Computed values

Calculations on Cu2S4SiSr [P-42c] with r²SCAN yield an orientationally averaged effective hole mass (harmonic average) of 1.559 mₑ and an energy relative to the ordered I-42m structure of 153.1 meV atom⁻¹.